First-principles data

crystal  symmetry  system  theory  result
YRhZn$_4$  F-43m  Sc substitutional on Y, substitution level 1/4  GW (G0W0 from r2SCAN)  computed maximum gap around the Fermi energy 0.627 eV; computed energy separation between the highest filled and lowest empty states 0.627 eV
La3Co2Sn7  P2/m  neutral Sn-on-Co antisite, 24-atom cell, from the pure elements  DFT (PBEsol)  formation energy E$_f$ 1.84 eV